## ε-titanium monoxide
r2SCAN+rVV10 results
magnetization M: 0.00 μB/atom

## cubic pyrochlore calcium pyroniobate
hybrid DFT (HSE06) results
magnetization M: 0.00 μB/atom

## CuNa3I4 (space group No. 31)
DFT (r2SCAN) results
magnetization M: 0.00 μB/atom

## WYSrBaO6 (space group No. 2)
r2SCAN+rVV10 results
remark: the magnetic order is undecided
magnetization M: 0.10 μB/atom

## FeSc2Si2 (space group No. 12)
DFT (r2SCAN) results
magnetization M: 0.00 μB/atom

## CdK2SiS4 (space group No. 5)
r2SCAN+rVV10 results
magnetization M: 0.00 μB/atom

## HfGeO4 (hafnium germanate) (space group No. 88)
hybrid DFT (HSE06) results
magnetization M: 0.00 μB/atom

## Cs3S2H (space group No. 14)
r2SCAN+rVV10 results
magnetization M: 0.00 μB/atom